{"compound": "substitutional carbon on the oxygen site with additional hydrogen in the vicinity of the amorphous Al2O3/bixbyite In2O3(001) interface", "system": "at a depth of 0.4 Å in amorphous Al2O3 from interface 1", "method": "TASK", "remark": "one site in one model; one charge is only metastable; the passivant doesn't stay bonded at the defect; the defect moves or rebonds away from this site; includes a wider rearrangement of the stack; an unsure charge correction; the same calculation in HSE06 missed its lab check", "ε(+5/+4) above EV of bixbyite In2O3 [eV]": 2.93}